{"compound": "trigonal Cs3 Mo2 O8 Rb1", "space_group": "P-3m1", "method": "r2SCAN meta-GGA", "average electron effective mass [m_0]": 3.30}
{"compound": "Hf2Rh2Sn", "space_group": "P4/mbm", "method": "r2SCAN meta-GGA", "average net Bader charge per Hf atom [e]": 1.67, "average net Bader charge per Rh atom [e]": -1.51, "average net Bader charge per Sn atom [e]": -0.31}